HSE06 ΔSCF on r2SCAN geometries run on amorphous InGaZnO₄, Ga atom (neighbours O at 1.83, 1.86, 1.87, 2.04 and 2.06 Å; nearest metal Ga at 2.82 Å), quenched structure 3, no defects (remark: not checked against measurements; a learned potential made the glass) finished: core-level Ga 2p binding-energy shift (relative to its element's mean in the defect-free film) = -0.24 eV